Simulation summary

Formula  Symmetry  Functional  net magnetization [μB per atom]
NaLi2AlF6  P42/n  r2SCAN+rVV10  0.00
cubic Mn8Co3Ni3Cu2  #221  r2SCAN  2.30
rhombohedral CsLaBr4  #166  HSEsol  0.00
monoclinic TlF2  #14  r2SCAN+rVV10  0.00